Simulation summary

enargite-type Cu3PS4, manganese on the copper site (Mn_Cu) (site 1 of 2), substitution level 1/12 by DFT-PBEsol -> calculated widest gap near the Fermi level 0.207 eV, calculated gap between filled and empty levels 0.207 eV
reidite (O4SiZr) in I4_1/a, gold on the zirconium site (Au_Zr), x_Au = 25% by LAK -> calculated widest gap near the Fermi level 2.935 eV, calculated gap between filled and empty levels 0.433 eV [experiment: undoped O4SiZr (body-centred tetragonal, I41/amd): band gap 6.5 eV (approximate)]
Na4FeO3 (sodium iron oxide) in Cc, neutral sodium-site vacancy (V_Na) (site 1 of 4), 32-atom supercell by DD-RSH-CAM (remark: doubtful: the run may have ended in a false, metastable or unconverged electronic or spin state) -> calculated widest gap near the Fermi level 0.812 eV, calculated gap between filled and empty levels 0.812 eV, net spin moment of the cell 15 μB
Cd5S2Te4Zn in P1, antimony on the tellurium site (Sb_Te) (site 3 of 4), substitution level 1/8 by DFT-HSE06 -> calculated widest gap near the Fermi level 0.666 eV, calculated gap between filled and empty levels 0.000 eV
VTaO4 (vanadium tantalum oxide) in I4_1md, neutral oxygen-site vacancy (v_O) (next to 2 Ta and 1 V), 36-atom supercell by DFT-HSE06 -> calculated widest gap near the Fermi level 0.578 eV, calculated gap between filled and empty levels 0.537 eV, net spin moment of the cell 14 μB, largest spin moment on one atom 2.057 μB
Ga2MnS3Te in P1, neutral gallium-site vacancy (V_Ga) (site 1 of 2), 35-atom supercell by DFT-HSE06 -> calculated widest gap near the Fermi level 1.206 eV, calculated gap between filled and empty levels 0.400 eV, net spin moment of the cell 24 μB, largest spin moment on one atom 4.478 μB
LiH3N3C3O3Cl in R3m by r2SCAN+D3(BJ) (remark: doubtful: it relaxed to a cell whose proportions differ from the given one's by over 8%) -> calculated widest gap near the Fermi level 5.328 eV, calculated gap between filled and empty levels 5.328 eV
ClI2Li3 in Imm2, neutral argon interstitial defect (Ar_i), 30-atom supercell by DSH -> calculated widest gap near the Fermi level 6.749 eV, calculated gap between filled and empty levels 6.749 eV
Ag2GeMgS4 in I-4, selenium on the sulfur site (Se_S), substitution level 1/16 by MS0 -> calculated widest gap near the Fermi level 1.689 eV, calculated gap between filled and empty levels 1.689 eV
K2Ag2TiS4 in C222 by DFT-HSE06 -> calculated widest gap near the Fermi level 2.472 eV, calculated gap between filled and empty levels 2.472 eV
pyrite-type O2Sn in Pa-3, hydrogen on the oxygen site (H_O), substitution level 1/16 by r2SCAN+D3(BJ)-ATM -> calculated widest gap near the Fermi level 2.353 eV, calculated gap between filled and empty levels 0.000 eV [experiment: undoped O2Sn (rutile, P42/mnm): band gap 3.5 eV]
KRhTe2 (potassium rhodium telluride) in R-3m, neutral oxygen interstitial defect (O_i), 28-atom supercell by HISS -> calculated widest gap near the Fermi level 1.300 eV, calculated gap between filled and empty levels 1.300 eV
SbS2 in C2/m, Te substituting for S (site 1 of 4), 4.17% Te by HSE06+D3 -> calculated widest gap near the Fermi level 1.704 eV, calculated gap between filled and empty levels 1.704 eV
Pb2AlTaO6 in Fm-3m, Sc substituting for Al, 1 in 4 by HSEsol (remark: doubtful) -> calculated widest gap near the Fermi level 3.784 eV, calculated gap between filled and empty levels 3.784 eV
K3ScCl6 in R-3, Y substituting for Sc, 1 in 4 by GW (G₀W₀@r2SCAN) -> calculated widest gap near the Fermi level 8.021 eV, calculated gap between filled and empty levels 8.021 eV
Ge2LuO8Ta in I-4, nitrogen on the oxygen site (N_O) (site 2 of 2), substitution level 1/16 by DD-r2SCANH -> calculated widest gap near the Fermi level 3.881 eV, calculated gap between filled and empty levels 3.881 eV, net spin moment of the cell 1 μB, largest spin moment on one atom 0.677 μB